Benchmark for Li2CeN2 (P-3m1)

Lattice constant a. Calculations give 3.57 Å with DFT-r2SCAN and 3.559 Å with DFT-PBEsol. Measurements give 3.557 Å.

Lattice constant c. Calculations give 5.394 Å with DFT-PBEsol and 5.431 Å with DFT-r2SCAN. Measurements give 5.496 Å.